Simulation summary

Si-site In near the a-SiO2/a-InGaZnO4 interface, 5.8 Å from interface 2 in a-SiO2, coordinated by 4 O / DFT (r2SCAN) (remark: one site in one model; involves a charge at which the stack's own anions bond to each other; not converged with the cell's size; the same calculation in HSE06 missed its lab check) / +2/+1 CTL referenced to the VBM of amorphous InGaZnO4 0.43 eV / +1/-1 CTL referenced to the VBM of amorphous InGaZnO4 0.63 eV
C on O's site with added F near the interface of amorphous Al2O3 on amorphous InGaZnO4, 1.2 Å into the amorphous InGaZnO4 from interface 1 / TASK (remark: one site in one model; one charge is only metastable; includes a wider rearrangement of the stack; an unsure charge correction; its depth differs with its charge; the same calculation in HSE06 missed its lab check) / +5/+4 CTL referenced to the VBM of amorphous InGaZnO4 4.12 eV
oxygen interstitial near the heterointerface of an amorphous HfO2 film on amorphous InGaZnO4, 0.7 Å deep in a-InGaZnO4 from interface 1, 1 In + 1 O bonded in charge state +1, 1 Ga + 1 In + 1 Zn bonded in charge state -2 / hybrid DFT (HSE06) (remark: one site in one model; one charge is only metastable; the glass itself may hold the carrier; the defect moves or rebonds away from this site; its depth differs with its charge; this method missed its lab check) / 0/-1 CTL referenced to the VBM of amorphous InGaZnO4 2.81 eV / E_c − E(0/-1), amorphous InGaZnO4 -0.18 eV / 0/-1 CTL referenced to the VBM of amorphous HfO2 2.54 eV / E_c − E(0/-1), amorphous HfO2 3.01 eV